Simulation summary

compound, space group, case, method, remark, real part of the film's complex refractive index at 248 nm, extinction coefficient k of the film at 248 nm
lithium silver telluride (Li2Ag4Te3), "P-3m1, No. 164", "gap: G0W0, wavelength: 248, period: 100, width: 30, height: 150", "r2SCAN+D4 with the gap of G₀W₀@r2SCAN, with independent particles", -, 2.71, 2.05
ScHfIrPtSb2, "P3m1, No. 156", "gap: G0W0, wavelength: 248, period: 100, width: 30, height: 150", "r2SCAN+rVV10 with the gap of G₀W₀@r2SCAN, with independent particles", -, 2.90, 2.09
Mg8Ru5Os3B32, Pm, "gap: HSE06, wavelength: 248, period: 100, width: 30, height: 150", "r2SCAN, with independent particles", -, 2.66, 2.10
CuCoO2 delafossite, -, "gap: HSE06, wavelength: 248, period: 100, width: 30, height: 150", an index that was given by hand, with an index that was given by hand, 2.79, 1.60
In2TiMoO8, P2, "gap: HSE06, wavelength: 248, period: 100, width: 30, height: 150", "r2SCAN with the gap of HSE06, with independent particles", -, 2.74, 1.04
Pt2ThSe4, I41/a, "gap: own, wavelength: 248, period: 100, width: 30, height: 150", "r2SCAN, with independent particles", -, 2.70, 1.96
Al3Te5, Pmma, "gap: own, wavelength: 248, period: 100, width: 30, height: 150", "r2SCAN, with independent particles", -, 2.74, 2.11
bismuth(III) chloride (BiCl3), "R-3c, No. 167", "gap: G0W0, wavelength: 248, period: 100, width: 30, height: 150", "r2SCAN with the gap of G₀W₀@r2SCAN, with independent particles", -, 2.89, 0.71